r²SCAN run on sodium-doped SnSe with a dopant concentration of 10^18.5 cm⁻³, annealed at 250 °C after growth at 300 °C, an anion share of 1 and a hydrogen partial pressure of 10^−2 bar (remark: an upper limit) finished: log10 of the compensating charge per cm³ = 12
HSE (25% exact exchange in Si, 33% in Ge) defect energies in mass action run on 600 °C-grown Ge with 10^20.12/cm³ Ga doping (remark: an upper limit) finished: log10 of the compensating charge per cm³ = 12
HSE06 defect energies in mass-action equilibrium run on Cu2O:Li ([Li] = 10^17 cm⁻³, growth temperature 600 °C, anion share 0.65) (remark: an upper limit) finished: log10 of the compensating charge per cm³ = 12
HSE (33% exact exchange) defect energies with mass action run on CuGaS2:Zn (N_Zn = 10^15 cm⁻³, T_growth = 920 °C, anion share = 1, Cu share = 1) finished: log10 of the compensating charge per cm³ = 17.23, supersaturation = -1.36 eV